Calculated properties

Compound, Space group, Case, Theory, Remark, Result
reaction Al(EtCp)Cl* → Al(EtCp)* + Cl* on Al-terminated RuAl(100), -, -, harmonic transition-state theory on r2SCAN+rVV10//rev-vdW-DF2, the same calculation in rev-vdW-DF2 missed its lab check on barriers, log10 k_fwd (s⁻¹) at 200 °C 8.7; log10 k_fwd (s⁻¹) at 300 °C 9.4; log10 k_fwd (s⁻¹) at 400 °C 9.9
Co_6 on clean Ti-terminated TiN(111), -, "putative global minimum, unreacted with the surface", PBEsol, the same calculation in r2SCAN+rVV10 missed its lab check; includes a change of the slab's own moment; the program warned about an electronic state; the slab's magnetism may be an artefact, binding energy per atom relative to isolated adatoms (positive = bound) 0.33 eV; E_(N−1) + E_1 − E_N (adsorbed clusters and isolated adatom) 0.71 eV
gas-phase reaction Al(CH3CH(CH2)CH3)2(CH3O) → Al(CH3O) + CH3CH(CH3)CH2CH2CH(CH3)CH3, -, -, PBE0-D3(BJ), not checked against measurements, "heat of reaction, ΔH, at 298 K 83.1 kJ mol⁻¹; entropy of reaction at 298 K and 1 bar 149 J/(mol K)"
amorphous Al2O3 film surface with an areal OH density of 7.2/nm², -, "MoCl5 adsorbed on a full inhibitor layer of butyl(dimethylamino)dimethylsilane (bound by SiMe2(nBu)(NMe2) + H* → SiC6H15* + C2H7N; 2.7 per nm²), lateral cell area 1.11 nm², under 10 Pa of gas", transition-state theory on rev-vdW-DF2//r2SCAN+rVV10, not checked against measurements; one patch of a glass that a learned potential made; the slab has a lower form; with estimated vibrations, "log10(equilibrium coverage) of the molecularly adsorbed species at 400 °C, as a fraction of sites and with reactions neglected -9.2"
amorphous InGaZnO4 with 6.9 OH per nm², -, "F atom (bonded to B, and to Ga of the surface) of intact adsorbed BF3, coverage 0.86 per nm²", r2SCAN+rVV10, "one small patch, and a learned potential made the glass; the surface is metastable, as it has a lower form; partly dissociated, with a bond stretched by over 18%; a bond of the surface opens", interatomic distance between bonded F and B atoms 1.58 Å; length of the F-Ga bond to the substrate 1.90 Å; z − z(top heavy atom of the adsorbate-free surface) 0.5 Å
4H-silicon carbide, -, "Si-site vacancy adjacent to a F-on-C substitution, hk configuration, Si(h) and C(k) sites, total magnetic moment 1 μ_B for q = +2 and 2 μ_B for q = +1", HSE06, "may be a broken-symmetry spin state; such barriers missed their lab check, and real ones can be far lower", "classical barrier to hole trapping by the defect in charge state +1, from configuration-coordinate curves 0.21 eV; Marcus barrier for hole capture in charge state +1 0.20 eV"
Al(CH3)2Cl(a) → Al(CH3)2(a) + Cl(a) on CoAl(110)-Al/Co, -, -, optB88-vdW//rev-vdW-DF2, this method puts whole depositions too far uphill, "surface reaction energy ΔE, each adsorbate in its own cell -0.14 eV"
CO(ads) on PtSi(011) (b < a < c setting) with outermost Si layer, -, -, detailed balance with unit sticking on RPBE//rev-vdW-DF2, the same calculation in rev-vdW-DF2 missed its lab check on binding energies, common logarithm of the desorption rate coefficient k_des in s⁻¹ at 200 °C 12.4; common logarithm of the desorption rate coefficient k_des in s⁻¹ at 300 °C 12.8; common logarithm of the desorption rate coefficient k_des in s⁻¹ at 400 °C 13.2
amorphous phase of In-Ga-Zn-O with 5:1:3 cation stoichiometry, -, "O atom (bonded to 3 In and 1 Zn; 3.17 Å from the defect) at an O vacancy holding one H (charge +1; as H on metal; the missing O was bonded to 3 In and 1 Zn; nearest metals In at 1.9 Å, In at 2.5 Å, In at 2.5 Å, Zn at 2.6 Å and In at 3.3 Å)", HSE06 on r2SCAN geometries, such values missed their lab check; a learned potential made the glass; includes a lasting rearrangement of the glass, ¹⁷O QCC (C_Q) 3.57 MHz
F⁻-induced Si–N bond scission in Si(NH2)3-N(SiH3)2 (a cluster representing silicon nitride) in water, -, "3 added explicit waters, c(etchant) = 1 mol/L, along the associative path", ωB97M-V/SMD//B3LYP-D4, this method missed its lab check, "E_elec(RC) rel. to isolated reactants -37.4 kJ mol⁻¹; electronic energy of the Si–F bond-forming first transition state with respect to the separated reactants -20.2 kJ mol⁻¹; electronic energy ΔE of the addition intermediate referenced to the free reactants -38.6 kJ mol⁻¹; TS2 electronic energy (Si-N bond breaks, vs. free reactants) 14.7 kJ mol⁻¹; E_el(product complex) − E_el(separated reactants) -60.5 kJ mol⁻¹"
bare W(110), -, "surface W atom (bonded to H and 10 W, and to C and Al of the adsorbate; 0.1 Å above the adsorbate-free surface's top heavy atom) beside reacted AlEt3 (split into C2H5Al (on W) and 2 × C2H5 (on W)), coverage 0.88 per nm²", PBEsol ΔSCF on r2SCAN+rVV10 geometries, "its lab check passed, but had no case like this; other products may be lower", W 4f7/2 XPS peak position on a Fermi-referenced binding-energy scale calibrated with one measured line 31.35 eV; ΔBE(W 4f7/2) vs. the substrate peak -0.04 eV
binding of C3H2O4²⁻ to [Ru(H2O)6]³⁺ in water to give [Ru(C3H2O4)(H2O)4]⁺ and 2 H2O, -, "ligand, in any protonation state: malonate", r2SCAN-D4/SMD//B3LYP-D4 with no outer waters, the same calculation in ωB97M-V/SMD missed its lab check; the method's mean absolute error on like measurements is 8.8 log units, log10 of the stability constant at 25 °C 29.0
an isolated pair of neutral Cl and Pb atoms, -, "lowest electronic state found, classical scattering by the repulsive part of the potential, by centre-of-mass energy", scalar-relativistic ωB97M-V, not checked against measurements, diffusion cross section at 100 eV 4.68 Å²; diffusion cross section at 300 eV 2.85 Å²; diffusion cross section at 1000 eV 1.53 Å²; diffusion cross section at 3000 eV 0.778 Å²
Cl-covered Ge(111) with one adatom bound to each topmost Ge, -, "etch step (*Ge)3GeCl + H2O(g) + H2O(g) → (*Ge)3Ge(OH) + HCl(g) + H2O(g) (H2O replacing Cl, with a second H2O as the proton's relay), 1.25 nm² surface cell", rev-vdW-DF2//r2SCAN+rVV10, not checked against measurements, total adsorption energy of the two co-adsorbed reactants (negative for exothermic adsorption) -0.43 eV; reaction energy from separated reactants to separated products 0.54 eV; energy of the adsorbed products relative to the separated reactants -0.11 eV; desorption energy E_des of both gas-phase products 0.65 eV
splitting of surface-bound SiCl3F into surface-bound SiCl2F and one chlorine adatom on the molybdenum/silicon-terminated (110) face of tetragonal MoSi2, -, -, optB88-vdW//rev-vdW-DF2, not checked against measurements, "surface reaction energy ΔE, each adsorbate in its own cell -0.36 eV"
Ta, Im-3m, off-center Cl on Ta's site, r2SCAN, -, "ΔV_rel, 216-site supercell 2.3 Å^3; separation between the defect atom and its nearest Ta neighbour 2.51 Å; distance of the Cl defect atom from the centre of its site 0.90 Å; Bader charge of the Cl defect atom -0.99 e"